formula & space group & method & result \\
\hline
Al$_{2}$PtAgO$_{4}$ & No. 10 & r²SCAN & ratio of the two largest principal plasma energies (smaller/larger) 0.84; solar absorption efficiency of a flat surface 67 %; luminous transmittance in daylight (10 nm film) 78 %; negative of the ratio of the real to the imaginary part of the permittivity at 633 nm 0.00; optical reflectivity at a wavelength of 633 nm 33 %; ΔR between polarizations at 633 nm 47 points \\
ScTb$_{3}$BaLi$_{2}$Te$_{6}$ & No. 160 & r²SCAN & ratio of the two largest principal plasma energies (smaller/larger) 1; solar absorption efficiency of a flat surface 59 %; luminous transmittance in daylight (10 nm film) 82 %; negative of the ratio of the real to the imaginary part of the permittivity at 633 nm 0.00; optical reflectivity at a wavelength of 633 nm 17 %; ΔR between polarizations at 633 nm 10 points \\
TiLiO$_{2}$ & No. 141 & r²SCAN & ratio of the two largest principal plasma energies (smaller/larger) 0.89; solar absorption efficiency of a flat surface 44 %; luminous transmittance in daylight (10 nm film) 77 %; negative of the ratio of the real to the imaginary part of the permittivity at 633 nm 0.78; optical reflectivity at a wavelength of 633 nm 68 %; mean interband contribution to Im ε between 800 and 2500 nm 20.2 \\
Heusler AlTiRu$_{2}$ & No. 225 & r²SCAN & ratio of the two largest principal plasma energies (smaller/larger) 1; solar absorption efficiency of a flat surface 48 %; luminous transmittance in daylight (10 nm film) 19 %; negative of the ratio of the real to the imaginary part of the permittivity at 633 nm 0.00; optical reflectivity at a wavelength of 633 nm 48 %; ΔR between polarizations at 633 nm 0 points \\
In$_{7}$Cu$_{3}$ & No. 229 & r²SCAN & ratio of the two largest principal plasma energies (smaller/larger) 1; solar absorption efficiency of a flat surface 17 %; luminous transmittance in daylight (200 nm film) 0.00 %; negative of the ratio of the real to the imaginary part of the permittivity at 555 nm 1.35; optical reflectivity at a wavelength of 555 nm 81 %; ΔR between polarizations at 555 nm 0 points \\
Sc$_{6}$N$_{5}$ & No. 12 & r²SCAN & ratio of the two largest principal plasma energies (smaller/larger) 0.91; solar absorption efficiency of a flat surface 68 %; luminous transmittance in daylight (200 nm film) 1 %; negative of the ratio of the real to the imaginary part of the permittivity at 555 nm 0.00; optical reflectivity at a wavelength of 555 nm 21 %; ΔR between polarizations at 555 nm 4 points \\
AlZrTe & P4/nmm & r²SCAN+rVV10 & ratio of the two largest principal plasma energies (smaller/larger) 1; solar absorption efficiency of a flat surface 52 %; luminous transmittance in daylight (10 nm film) 35 %; negative of the ratio of the real to the imaginary part of the permittivity at 633 nm 0.00; optical reflectivity at a wavelength of 633 nm 38 %; ΔR between polarizations at 633 nm 2 points \\
AlNiSi & No. 64 & r²SCAN & ratio of the two largest principal plasma energies (smaller/larger) 0.99; solar absorption efficiency of a flat surface 42 %; luminous transmittance in daylight (10 nm film) 26 %; negative of the ratio of the real to the imaginary part of the permittivity at 800 nm 0.25; optical reflectivity at a wavelength of 800 nm 58 %; ΔR between polarizations at 800 nm 1 points \\
Ag$_{3}$Mg$_{4}$ & No. 139 & r²SCAN & ratio of the two largest principal plasma energies (smaller/larger) 1; solar absorption efficiency of a flat surface 20 %; luminous transmittance in daylight (200 nm film) 0.00 %; negative of the ratio of the real to the imaginary part of the permittivity at 555 nm 1.73; optical reflectivity at a wavelength of 555 nm 81 %; ΔR between polarizations at 555 nm 1 points \\
Al$_{2}$Pd$_{2}$Sr & No. 139 & r²SCAN & ratio of the two largest principal plasma energies (smaller/larger) 1; solar absorption efficiency of a flat surface 25 %; luminous transmittance in daylight (10 nm film) 50 %; negative of the ratio of the real to the imaginary part of the permittivity at 633 nm 1.79; optical reflectivity at a wavelength of 633 nm 78 %; ΔR between polarizations at 633 nm 0 points \\